Relaxed structures from a DFT study of W on Al's site in Al2O3 (R-3c)

They can include metastable forms and reference structures, such as a clean host or a free molecule. Learned potentials proposed many of the starting structures, and made any amorphous part.

A periodic cell (Al75O114W, charge -4, net moment 1 μB), relaxed in HSE06:
190
Lattice="4.7596 10.9917 -4.3321 7.1393 -9.6178 -4.3321 -11.8989 -1.374 -4.3321" pbc="T T T"
Al 0.005 0.021 -11.09
Al -0.007 -2.74 -10.602
Al -2.368 1.397 -10.587
Al 2.391 1.388 -10.576
O 1.649 -2.855 -9.751
O 6.234 -0.016 -9.762
O 4.082 1.232 -9.784
O -0.977 4.127 -9.778
O -3.092 -5.331 -9.702
O -0.91 -4.104 -9.731
O -3.103 -2.839 -9.741
O -0.72 -1.26 -9.741
O 4.04 -1.275 -9.745
O -3.296 0.006 -9.742
O 1.466 0.001 -9.741
O -0.727 1.265 -9.74
O -3.141 2.859 -9.745
O 1.668 2.853 -9.664
O -3.127 5.381 -9.739
O -3.203 -8.141 -9.577
Al 4.805 2.764 -9.002
Al -4.757 -5.483 -8.881
Al -0.011 -5.496 -8.907
Al -2.371 -1.369 -8.905
Al 2.39 -1.366 -8.909
Al 7.14 -1.375 -8.897
Al -4.777 2.745 -8.908
Al -0.045 2.775 -8.887
Al -2.375 6.856 -8.902
Al -4.762 -8.206 -8.52
Al -2.38 -4.125 -8.411
Al 2.373 -4.117 -8.429
Al -4.77 -0.007 -8.431
Al 0.006 0.014 -8.43
Al 4.786 0.018 -8.432
Al 9.542 -0.009 -8.426
Al -2.401 4.116 -8.433
Al -4.745 8.257 -8.404
Al 2.306 3.928 -8.043
O 3.532 2.611 -7.76
O 0.521 4.152 -7.765
O 0.757 -6.749 -7.606
O -6.227 -5.45 -7.551
O -1.443 -5.49 -7.582
O 3.288 -5.477 -7.593
O -4.036 -4.206 -7.586
O 0.729 -4.229 -7.589
O 5.474 -4.21 -7.592
O -6.391 -2.633 -7.581
O -1.653 -2.64 -7.576
O 3.111 -2.636 -7.591
O 7.864 -2.607 -7.568
O -3.841 -1.378 -7.585
O 0.921 -1.382 -7.6
O 5.685 -1.368 -7.581
O 10.438 -1.389 -7.559
O -6.413 -0.102 -7.585
O -1.661 -0.124 -7.599
O 3.132 -0.128 -7.617
O 7.89 -0.122 -7.573
O -4.052 1.485 -7.595
O 0.713 1.481 -7.573
O 5.606 1.453 -7.625
O -6.226 2.743 -7.58
O -1.51 2.741 -7.619
O 8.07 2.755 -7.583
O -4.053 4.014 -7.584
O 5.545 4.014 -7.591
O -6.42 5.601 -7.584
O -1.705 5.623 -7.575
O -3.851 6.876 -7.567
O 0.909 6.861 -7.567
O -6.415 8.129 -7.573
O -1.648 8.127 -7.577
O -3.816 -9.606 -7.547
O -1.613 -8.355 -7.514
O -6.428 -8.343 -7.533
O -4.037 -6.739 -7.531
O 10.229 1.463 -7.53
O 3.09 5.536 -7.548
O -4.003 9.721 -7.543
Al 2.402 -6.859 -6.754
Al -2.392 1.387 -6.772
Al -7.129 -6.858 -6.746
Al -4.761 -2.752 -6.734
Al 9.522 -2.761 -6.727
Al 0.002 -2.749 -6.742
Al 4.761 -2.745 -6.734
Al -7.173 1.373 -6.741
Al 2.468 1.377 -6.731
Al 7.182 1.364 -6.742
Al -4.778 5.496 -6.747
Al -0.053 5.5 -6.736
Al 4.77 5.458 -6.724
Al -2.366 9.618 -6.74
Al -2.373 -6.853 -6.629
Al 2.406 -9.631 -6.273
Al -4.751 -5.507 -6.25
Al 0.01 -5.502 -6.27
Al -7.14 -1.392 -6.261
Al -2.394 -1.375 -6.256
Al 2.381 -1.373 -6.271
Al -4.782 2.744 -6.266
Al 4.816 2.718 -6.323
O 1.963 3.139 -6.315
Al -2.397 6.874 -6.259
Al 7.135 6.86 -6.263
Al 4.823 -5.501 -6.239
Al 7.146 -1.365 -6.248
Al -9.563 2.764 -6.241
Al 2.364 6.832 -6.237
Al 0.116 2.723 -6.138
O 1.687 -8.13 -5.45
O -0.858 -6.859 -5.464
O -3.112 -5.566 -5.463
O 1.467 -2.78 -5.46
O -3.17 0.105 -5.467
O 1.67 0.121 -5.505
O -1.013 1.339 -5.493
O 3.895 1.388 -5.512
O 4.008 -9.742 -5.386
O 3.834 -6.86 -5.425
O 1.668 -5.603 -5.431
O -5.48 -4.016 -5.397
O -0.728 -4.027 -5.41
O 4.035 -3.999 -5.424
O -8.013 -2.789 -5.413
O -3.301 -2.751 -5.406
O 6.217 -2.726 -5.412
O -5.492 -1.494 -5.416
O -0.73 -1.506 -5.441
O 4.028 -1.479 -5.421
O -7.853 0.11 -5.407
O 6.415 0.113 -5.406
O -5.689 1.373 -5.422
O -7.858 2.642 -5.412
O -3.145 2.645 -5.435
O 6.433 2.63 -5.426
O -5.5 4.242 -5.425
O -0.75 4.246 -5.428
O 4.084 4.208 -5.409
O -3.319 5.499 -5.422
O 1.429 5.487 -5.385
O 6.224 5.495 -5.414
O 4.027 6.734 -5.414
O -0.749 6.764 -5.41
O 1.621 8.319 -5.414
O 6.427 8.326 -5.39
O 3.771 9.542 -5.394
O 6.365 -5.525 -5.328
O -10.085 -1.521 -5.321
O 6.333 -8.078 -5.244
Al 0.014 0.011 -4.687
Al 2.313 3.909 -4.688
Al -2.395 -4.187 -4.566
Al 2.395 -4.12 -4.582
Al -4.775 -0.005 -4.579
Al 4.709 0.059 -4.594
Al -2.402 4.128 -4.584
Al 4.755 8.249 -4.596
Al 4.752 -8.247 -4.543
Al -9.521 0.03 -4.548
O 0.99 2.475 -4.502
Al 2.405 -6.859 -4.105
Al -4.753 -2.758 -4.086
Al -0.016 -2.813 -4.096
Al 4.767 -2.727 -4.088
Al -7.147 1.385 -4.088
Al -2.398 1.351 -4.128
Al 0.012 5.518 -4.066
Al 4.711 5.475 -4.086
Al 2.038 1.224 -3.604
O 3.125 -5.381 -3.259
O 0.926 -4.18 -3.262
O -1.666 -2.926 -3.25
O 0.801 -1.495 -3.271
O -1.664 -0.077 -3.33
O -6.207 0 -3.26
O -4.042 1.265 -3.27
O -1.71 2.9 -3.311
O 3.123 -2.881 -3.248
O -4.051 -1.282 -3.24
O 3.359 -0.048 -3.244
O 3.085 2.84 -3.235
O 3.117 5.389 -3.211
O 0.871 4.291 -3.076
Al 0.066 2.627 -2.897
Al -2.366 -1.412 -2.377
Al 2.374 -1.398 -2.384
W 0.135 0.251 -2.238

A periodic cell (Al75O114W, charge -3), relaxed in HSE06:
190
Lattice="4.7596 10.9917 -4.3321 7.1393 -9.6178 -4.3321 -11.8989 -1.374 -4.3321" pbc="T T T"
Al 0.011 0.018 -11.102
Al -2.356 -4.145 -10.947
Al 0.011 -2.74 -10.607
Al -2.367 1.363 -10.583
Al 2.384 1.424 -10.589
O -0.827 -4.162 -9.9
O -3.148 -5.432 -9.807
O 1.671 -2.85 -9.757
O -0.673 -1.186 -9.85
O 1.501 0.033 -9.756
O -0.692 1.305 -9.788
O 1.655 2.913 -9.753
O -3.089 -2.857 -9.712
O 4.032 -1.247 -9.739
O -3.294 -0.008 -9.737
O 6.215 0 -9.731
O 4.031 1.282 -9.745
O -3.109 2.846 -9.745
O -0.939 4.122 -9.738
O -3.153 5.354 -9.727
Al -2.276 -1.373 -8.958
Al -4.718 -5.491 -8.918
Al -0.042 -5.43 -8.925
Al 2.411 -1.366 -8.903
Al 7.159 -1.389 -8.893
Al -4.764 2.754 -8.894
Al 0.013 2.769 -8.905
Al 4.749 2.768 -8.899
Al -2.456 6.847 -8.887
Al -4.771 -8.228 -8.432
Al 2.424 -4.136 -8.438
Al -4.82 0.023 -8.406
Al 0.076 0.018 -8.449
Al 4.795 0.01 -8.414
Al 9.524 -0.019 -8.448
Al -2.383 4.108 -8.408
Al 2.382 4.22 -8.427
Al -4.779 8.256 -8.43
Al -2.452 -3.78 -7.886
O -1.046 -2.62 -7.924
O -1.531 -0.014 -7.657
O -3.837 -9.597 -7.592
O -6.415 -8.363 -7.584
O -1.665 -8.322 -7.578
O -4.04 -6.762 -7.579
O 0.73 -6.767 -7.576
O -6.272 -5.542 -7.585
O 3.333 -5.513 -7.581
O -1.454 -5.415 -7.567
O -4.205 -4.276 -7.569
O 0.848 -4.291 -7.568
O 5.507 -4.253 -7.569
O -6.512 -2.64 -7.562
O 3.17 -2.638 -7.605
O 7.882 -2.625 -7.563
O 5.7 -1.37 -7.573
O 10.443 -1.368 -7.593
O 1.066 -1.313 -7.584
O -6.513 -0.071 -7.604
O 3.174 -0.076 -7.57
O 7.882 -0.108 -7.58
O -4.039 1.505 -7.589
O 0.771 1.515 -7.599
O 5.502 1.503 -7.581
O 10.25 1.49 -7.606
O -1.455 2.741 -7.578
O 8.065 2.74 -7.573
O -6.227 2.758 -7.577
O 3.31 2.774 -7.592
O -4.035 4.007 -7.581
O 0.718 4.026 -7.593
O 5.498 4.015 -7.579
O -6.384 5.616 -7.634
O -3.868 6.868 -7.575
O -6.405 8.145 -7.606
O -4.044 9.751 -7.582
O -1.695 5.591 -7.548
O 3.128 5.568 -7.522
O 0.804 6.865 -7.468
O -1.724 8.119 -7.523
O -4.253 -1.284 -7.443
Al -2.384 -6.811 -6.75
Al -7.157 -6.887 -6.731
Al 2.396 -6.88 -6.743
Al 0.203 -2.759 -6.716
Al 4.792 -2.754 -6.735
Al -4.895 -2.729 -6.665
Al -2.378 1.314 -6.741
Al -7.171 1.4 -6.734
Al 2.406 1.402 -6.745
Al 7.148 1.365 -6.725
Al -4.777 5.484 -6.742
Al -0.03 5.484 -6.71
Al 4.746 5.501 -6.735
Al -2.404 9.639 -6.725
W -2.375 -1.666 -6.52
Al 2.343 6.842 -6.399
Al 2.374 -9.617 -6.264
Al 0.066 -5.524 -6.275
Al 4.771 -5.51 -6.257
Al 2.446 -1.336 -6.261
Al -4.758 2.736 -6.25
Al -0.003 2.738 -6.269
Al -9.541 2.756 -6.264
Al 4.765 2.76 -6.259
Al 7.121 6.861 -6.255
Al -4.819 -5.477 -6.249
Al 7.169 -1.372 -6.232
Al -7.216 -1.345 -6.247
Al -2.393 6.869 -6.232
O 4.03 -9.731 -5.42
O 1.653 -8.137 -5.403
O 6.407 -8.144 -5.426
O -0.915 -6.853 -5.427
O 3.857 -6.889 -5.413
O 1.706 -5.642 -5.412
O 6.408 -5.621 -5.415
O -3.102 -5.525 -5.444
O -5.64 -4.065 -5.399
O -0.492 -4.084 -5.361
O 4.055 -4.025 -5.416
O 1.609 -2.757 -5.427
O -8.121 -2.749 -5.399
O 6.217 -2.747 -5.413
O -10.27 -1.475 -5.41
O -0.491 -1.534 -5.428
O 4.057 -1.481 -5.415
O -7.921 0.144 -5.411
O -3.16 0.148 -5.415
O 1.688 0.139 -5.416
O 6.384 0.123 -5.442
O -10.459 1.368 -5.424
O -5.71 1.374 -5.417
O -0.914 1.361 -5.421
O 3.841 1.389 -5.419
O -7.884 2.65 -5.406
O -3.105 2.643 -5.418
O 1.652 2.647 -5.425
O 6.412 2.644 -5.413
O -5.476 4.227 -5.424
O -0.733 4.218 -5.418
O 4.041 4.219 -5.395
O -3.297 5.483 -5.408
O 1.44 5.489 -5.404
O 6.211 5.484 -5.417
O -0.767 6.746 -5.357
O 4.017 6.761 -5.443
O 1.655 8.353 -5.439
O 6.395 8.353 -5.424
O 3.832 9.607 -5.442
O -3.686 -2.723 -5.265
O -5.699 -1.467 -5.306
Al -2.288 -3.815 -5.108
Al 4.765 -8.262 -4.574
Al 2.415 -4.144 -4.568
Al -9.545 0.013 -4.571
Al -4.792 -0.042 -4.605
Al 0.015 -0.02 -4.604
Al 4.753 0.003 -4.56
Al -2.363 4.1 -4.569
Al 2.374 4.138 -4.576
Al 4.738 8.229 -4.588
Al 2.386 -6.888 -4.093
Al 0.033 -2.757 -4.091
Al 4.762 -2.766 -4.082
Al -2.405 1.339 -4.118
Al -7.151 1.391 -4.092
Al 2.371 1.384 -4.099
Al 0.022 5.506 -4.074
Al 4.738 5.504 -4.094
Al -4.854 -2.792 -3.972
O -1.681 -2.858 -3.35
O -1.46 -0.023 -3.273
O 0.72 1.254 -3.261
O -1.651 2.833 -3.256
O 0.902 4.096 -3.271
O 3.094 5.371 -3.268
O 3.106 -5.407 -3.246
O 0.953 -4.123 -3.231
O 3.117 -2.878 -3.235
O 0.744 -1.271 -3.232
O -4.086 -1.247 -3.211
O -6.25 0.028 -3.218
O 3.257 0.004 -3.243
O -4.042 1.264 -3.241
O 3.082 2.865 -3.246
Al -2.4 -1.399 -2.45
Al 2.371 -1.391 -2.401
Al -0.005 2.734 -2.417
Al -0.01 -0.012 -1.947

A periodic cell (Al75O114W, charge -1, net moment 2 μB), relaxed in HSE06:
190
Lattice="4.7596 10.9917 -4.3321 7.1393 -9.6178 -4.3321 -11.8989 -1.374 -4.3321" pbc="T T T"
Al -0.004 0.003 -11.078
Al -0.008 -2.749 -10.583
Al -2.375 1.368 -10.583
Al 2.384 1.371 -10.593
O -3.116 -5.394 -9.752
O -0.912 -4.164 -9.795
O -3.102 -2.867 -9.751
O -0.727 -1.253 -9.751
O -3.312 -0.003 -9.751
O 1.469 -0.001 -9.752
O -0.698 1.292 -9.795
O -0.925 4.126 -9.752
O 1.648 -2.862 -9.748
O 4.032 -1.259 -9.748
O 6.219 0.002 -9.75
O 4.032 1.261 -9.748
O -3.105 2.858 -9.748
O 1.657 2.854 -9.749
O -3.121 5.377 -9.744
Al -4.768 -5.498 -8.901
Al 0.009 -5.502 -8.908
Al -2.38 -1.374 -8.889
Al 2.386 -1.38 -8.901
Al 7.14 -1.373 -8.905
Al 4.761 2.745 -8.904
Al -4.758 2.756 -8.901
Al 0.001 2.759 -8.908
Al -2.402 6.866 -8.903
Al -4.761 -8.248 -8.425
Al -2.376 -4.17 -8.443
Al 2.39 -4.127 -8.423
Al -4.804 0.02 -8.443
Al 0.039 0.028 -8.443
Al 4.763 0 -8.425
Al 9.519 0 -8.441
Al -2.381 4.133 -8.423
Al 2.382 4.118 -8.425
Al -4.766 8.248 -8.421
O -1.499 -2.82 -7.675
O -4.073 -1.414 -7.675
O -1.568 0.111 -7.675
O -3.832 -9.622 -7.591
O -6.414 -8.357 -7.589
O -1.652 -8.363 -7.581
O -4.034 -6.769 -7.581
O 0.732 -6.769 -7.58
O -6.224 -5.507 -7.59
O -1.451 -5.536 -7.591
O 3.31 -5.491 -7.572
O -4.04 -4.256 -7.589
O 0.762 -4.267 -7.578
O 5.494 -4.23 -7.579
O -6.456 -2.649 -7.578
O 3.121 -2.637 -7.59
O 7.871 -2.635 -7.58
O 0.946 -1.371 -7.589
O 5.684 -1.376 -7.589
O 10.441 -1.371 -7.589
O -6.449 -0.097 -7.591
O 3.119 -0.109 -7.581
O 7.87 -0.113 -7.589
O -4.046 1.504 -7.589
O 0.76 1.511 -7.591
O 5.488 1.492 -7.591
O 10.246 1.484 -7.589
O 8.062 2.744 -7.58
O -6.226 2.756 -7.581
O -1.446 2.793 -7.578
O 3.309 2.751 -7.581
O -4.037 4.021 -7.59
O 0.736 4.018 -7.58
O 5.489 4.013 -7.578
O -6.41 5.611 -7.589
O -1.66 5.612 -7.572
O 3.108 5.601 -7.579
O -3.844 6.873 -7.579
O -6.414 8.133 -7.58
O -1.657 8.129 -7.576
O -4.029 9.727 -7.578
O 0.912 6.852 -7.549
Al -7.139 -6.875 -6.738
Al -2.383 -6.881 -6.736
Al 2.379 -6.864 -6.73
Al -4.802 -2.772 -6.731
Al 0.042 -2.772 -6.731
Al 4.763 -2.745 -6.738
Al 9.524 -2.747 -6.746
Al -7.148 1.382 -6.736
Al -2.38 1.422 -6.731
Al 2.391 1.377 -6.736
Al 7.138 1.369 -6.746
Al -4.764 5.498 -6.738
Al -0.005 5.492 -6.73
Al 4.757 5.498 -6.739
Al -2.377 9.618 -6.739
W -2.38 -1.374 -6.401
Al 2.383 -9.611 -6.262
Al -4.761 -5.496 -6.256
Al 0 -5.506 -6.26
Al 4.762 -5.5 -6.257
Al -7.148 -1.37 -6.26
Al 2.38 -1.375 -6.256
Al 7.142 -1.367 -6.251
Al -9.524 2.745 -6.26
Al -4.759 2.748 -6.256
Al 0.008 2.753 -6.26
Al 4.759 2.753 -6.26
Al -2.378 6.874 -6.257
Al 2.372 6.87 -6.262
Al 7.134 6.869 -6.257
O 6.369 0.124 -5.463
O 4.034 -9.73 -5.421
O 1.65 -8.135 -5.405
O 6.411 -8.135 -5.418
O -0.918 -6.879 -5.413
O 3.84 -6.868 -5.407
O -3.106 -5.632 -5.414
O 1.654 -5.622 -5.409
O 6.412 -5.611 -5.416
O -5.551 -4.043 -5.424
O -0.712 -4.031 -5.402
O 4.043 -4.017 -5.412
O -3.418 -2.902 -5.382
O 1.517 -2.786 -5.424
O -8.076 -2.744 -5.409
O 6.216 -2.744 -5.416
O -10.251 -1.484 -5.405
O -5.515 -1.49 -5.402
O -0.537 -1.509 -5.382
O 4.028 -1.49 -5.419
O -7.878 0.112 -5.413
O 1.671 0.126 -5.414
O -3.185 0.289 -5.382
O -10.443 1.372 -5.416
O -5.704 1.384 -5.414
O -0.913 1.399 -5.402
O 3.838 1.382 -5.417
O -7.876 2.633 -5.417
O 1.656 2.644 -5.413
O 6.406 2.647 -5.42
O -3.106 2.707 -5.424
O -5.484 4.233 -5.42
O -0.719 4.243 -5.409
O 4.03 4.235 -5.416
O -3.303 5.51 -5.412
O 1.46 5.497 -5.405
O 6.213 5.496 -5.416
O -0.732 6.76 -5.407
O 4.028 6.759 -5.418
O 1.649 8.358 -5.421
O 6.41 8.352 -5.407
O 3.836 9.615 -5.421
Al 4.76 -8.246 -4.573
Al -2.376 -4.137 -4.575
Al 2.393 -4.139 -4.571
Al -9.522 -0.001 -4.572
Al -4.775 0.004 -4.575
Al 0.011 0.011 -4.575
Al 4.749 -0.005 -4.576
Al -2.372 4.142 -4.571
Al 2.381 4.125 -4.572
Al 4.758 8.244 -4.573
Al 2.379 -6.878 -4.089
Al -4.766 -2.771 -4.09
Al 4.75 -2.754 -4.091
Al 0.022 -2.742 -4.09
Al -7.144 1.374 -4.092
Al -2.397 1.39 -4.09
Al 2.382 1.378 -4.092
Al 0.006 5.499 -4.089
Al 4.757 5.499 -4.093
O -1.651 -2.866 -3.26
O -4.037 -1.259 -3.26
O -1.452 0.003 -3.26
O 3.102 5.381 -3.259
O 3.108 -5.392 -3.247
O 0.928 -4.125 -3.243
O 3.109 -2.869 -3.24
O 0.749 -1.262 -3.217
O -6.222 0.003 -3.247
O 3.291 0.002 -3.248
O -4.041 1.28 -3.217
O 0.734 1.265 -3.247
O -1.651 2.866 -3.243
O 3.102 2.864 -3.248
O 0.919 4.121 -3.246
Al -2.38 -1.374 -2.442
Al 2.385 -1.376 -2.398
Al -0.001 2.745 -2.407
Al 0.004 -0.007 -1.93

A periodic cell (Al75O114W, charge +1, net moment 2 μB), relaxed in HSE06:
190
Lattice="4.7596 10.9917 -4.3321 7.1393 -9.6178 -4.3321 -11.8989 -1.374 -4.3321" pbc="T T T"
Al 0.014 0.004 -11.196
Al 0.005 -2.779 -10.618
Al -2.41 1.385 -10.613
Al 2.414 1.394 -10.617
O -3.122 -2.871 -9.751
O -0.773 -1.277 -9.787
O 4.062 -1.269 -9.757
O 1.526 -0.035 -9.814
O -0.724 1.307 -9.792
O -0.93 4.144 -9.758
O -3.109 -5.384 -9.748
O -0.925 -4.119 -9.746
O 1.647 -2.854 -9.744
O -3.299 0.003 -9.743
O 6.222 0.001 -9.746
O 4.039 1.26 -9.747
O -3.108 2.863 -9.746
O 1.648 2.852 -9.744
O -3.111 5.385 -9.747
Al -4.762 -5.493 -8.911
Al -0.006 -5.498 -8.901
Al -2.456 -1.403 -8.893
Al 2.46 -1.416 -8.921
Al 7.141 -1.376 -8.909
Al 4.766 2.746 -8.901
Al -4.762 2.753 -8.9
Al 0 2.838 -8.914
Al -2.377 6.87 -8.911
Al -4.763 -8.23 -8.437
Al -2.384 -4.131 -8.425
Al 2.374 -4.137 -8.417
Al -4.774 0.011 -8.416
W 0.017 -0.01 -8.423
Al 4.774 0.005 -8.427
Al 9.513 -0.008 -8.432
Al -2.392 4.129 -8.425
Al 2.395 4.125 -8.419
Al -4.744 8.242 -8.437
O -3.829 -9.608 -7.601
O -6.414 -8.354 -7.587
O -1.652 -8.35 -7.582
O -4.033 -6.757 -7.582
O 0.726 -6.762 -7.576
O -6.217 -5.494 -7.587
O -1.459 -5.495 -7.579
O 3.302 -5.499 -7.579
O -4.034 -4.233 -7.583
O 0.725 -4.248 -7.573
O 5.491 -4.239 -7.583
O -6.42 -2.637 -7.582
O -1.661 -2.63 -7.585
O 3.126 -2.648 -7.584
O 7.866 -2.636 -7.585
O -3.871 -1.386 -7.581
O 5.682 -1.375 -7.583
O 10.444 -1.377 -7.585
O -6.418 -0.11 -7.58
O 3.098 -0.125 -7.593
O 7.87 -0.113 -7.58
O -4.046 1.496 -7.573
O 5.489 1.485 -7.577
O 10.247 1.486 -7.591
O -1.447 2.746 -7.591
O 8.061 2.743 -7.581
O -6.222 2.753 -7.576
O 3.315 2.751 -7.576
O -4.032 4.011 -7.578
O 0.731 4.03 -7.586
O 5.493 4.01 -7.576
O -6.405 5.608 -7.582
O -1.649 5.606 -7.583
O 3.111 5.608 -7.579
O -3.835 6.871 -7.582
O 0.925 6.874 -7.582
O -6.406 8.125 -7.599
O -1.647 8.128 -7.587
O -4.02 9.735 -7.594
O 0.945 -1.48 -7.543
O -1.776 -0.111 -7.522
O 0.78 1.563 -7.538
Al -7.142 -6.862 -6.746
Al -2.385 -6.862 -6.74
Al 2.379 -6.872 -6.734
Al -4.777 -2.754 -6.737
Al -0.032 -2.808 -6.695
Al 4.774 -2.758 -6.739
Al 9.513 -2.751 -6.744
Al -7.142 1.377 -6.736
Al -2.416 1.41 -6.705
Al 2.438 1.381 -6.705
Al 7.136 1.367 -6.737
Al -4.751 5.496 -6.739
Al 0.004 5.51 -6.739
Al 4.762 5.495 -6.735
Al -2.368 9.614 -6.747
Al 2.382 -9.616 -6.254
Al -4.758 -5.483 -6.27
Al 0.003 -5.517 -6.253
Al 4.758 -5.497 -6.256
Al -7.141 -1.371 -6.256
Al 7.13 -1.376 -6.265
Al -9.519 2.75 -6.257
Al -4.777 2.754 -6.252
Al 4.774 2.759 -6.253
Al -2.367 6.86 -6.269
Al 2.382 6.869 -6.255
Al 7.139 6.869 -6.256
Al -2.412 -1.374 -6.225
Al 2.403 -1.402 -6.231
Al 0.002 2.774 -6.229
O 4.033 -9.731 -5.416
O 1.653 -8.133 -5.409
O 6.412 -8.132 -5.418
O -0.925 -6.877 -5.411
O 3.836 -6.869 -5.415
O -3.11 -5.612 -5.416
O 1.65 -5.613 -5.411
O 6.41 -5.607 -5.418
O -5.49 -4.009 -5.42
O -0.734 -4.024 -5.409
O 4.03 -4.011 -5.416
O -3.309 -2.753 -5.41
O 1.456 -2.761 -5.4
O -8.062 -2.748 -5.419
O 6.216 -2.749 -5.419
O -10.248 -1.486 -5.419
O -5.493 -1.485 -5.412
O -0.735 -1.489 -5.42
O 4.039 -1.488 -5.414
O -7.868 0.115 -5.418
O -3.126 0.119 -5.389
O 1.65 0.103 -5.432
O 6.411 0.113 -5.417
O -10.443 1.376 -5.422
O -5.688 1.378 -5.41
O -0.922 1.375 -5.425
O 3.846 1.374 -5.413
O -7.871 2.638 -5.411
O -3.116 2.644 -5.412
O 1.66 2.638 -5.403
O 6.415 2.638 -5.411
O -5.493 4.24 -5.411
O -0.732 4.241 -5.413
O 4.034 4.235 -5.412
O -3.304 5.498 -5.416
O 1.459 5.495 -5.416
O 6.217 5.497 -5.411
O -0.724 6.757 -5.419
O 4.032 6.756 -5.415
O 1.653 8.355 -5.415
O 6.413 8.356 -5.42
O 3.838 9.618 -5.417
Al 4.758 -8.241 -4.589
Al -2.386 -4.127 -4.565
Al 2.382 -4.131 -4.566
Al -9.515 0.003 -4.593
Al -4.772 0.002 -4.563
Al -0.002 -0.002 -4.569
Al 4.765 -0.003 -4.566
Al -2.382 4.127 -4.567
Al 2.385 4.127 -4.568
Al 4.761 8.24 -4.592
Al 2.379 -6.871 -4.09
Al 0.004 -2.751 -4.072
Al 4.757 -2.751 -4.091
Al -4.759 -2.745 -4.091
Al -7.139 1.377 -4.092
Al -2.388 1.37 -4.076
Al 2.379 1.379 -4.077
Al 0.003 5.496 -4.091
Al 4.759 5.496 -4.09
O 0.729 -1.26 -3.252
O -1.456 -0.001 -3.25
O 3.298 0 -3.253
O 0.727 1.261 -3.254
O -1.652 2.858 -3.251
O 0.923 4.123 -3.251
O 3.108 -5.386 -3.248
O 0.923 -4.126 -3.243
O -1.65 -2.86 -3.248
O 3.109 -2.863 -3.25
O -4.034 -1.262 -3.245
O -6.218 0.002 -3.248
O -4.035 1.264 -3.239
O 3.11 2.862 -3.246
O 3.109 5.386 -3.249
Al -2.382 -1.375 -2.41
Al 2.382 -1.377 -2.412
Al 0.001 2.75 -2.413
Al 0 0 -1.93
